Computed values

formula  system  method  remark  segregation energy from a substitutional site in bulk Ru (negative if bound) (most stable site) [eV]
Cu at the symmetric [1-100] tilt grain boundary with (11-23) boundary plane in hcp Ru  1 solute atom per 0.83 nm²  RPBE  the same calculation in r2SCAN missed its lab check  -0.67